AlN, Si_{Al}-Vac_{Al} associate, charge -1, spin 1/2, about C1 symmetry, nucleus: Al with 4 N at 1.87 to 1.90 Å, 1.87 Å from the atom with the most spin, the lower in isotropic coupling's size of 2 such by PBEsol on HSE06 geometries => quadrupole coupling constant CQ(²⁷Al) 3.58 MHz, ∫(ρ↑ − ρ↓) dV over the atom's Voronoi cell 0.003 electrons
alpha-Al2O3 (R-3c, No. 167), Ga_{Al}-La_{Al} associate, charge +2, spin 1, about C1 symmetry, nucleus: Al with 6 O at 1.78 to 2.24 Å, 6.63 Å from the atom with the most spin by r2SCAN on HSE06 geometries => quadrupole coupling constant CQ(²⁷Al) -7.49 MHz, ∫(ρ↑ − ρ↓) dV over the atom's Voronoi cell -0.004 electrons